Simulation summary

Crystal; Symmetry; System; Theory; Remark; Shortest Mn–Se separation, defect charge +2 [angstrom]; Shortest Mn–Se separation, defect charge 0 [angstrom]; Shortest Mn–Se separation, defect charge -1 [angstrom]
α-GeSe; Pnma, No. 62; interstitial manganese atom; HSE; this charge state isn't settled; 2.50; 2.47; 2.47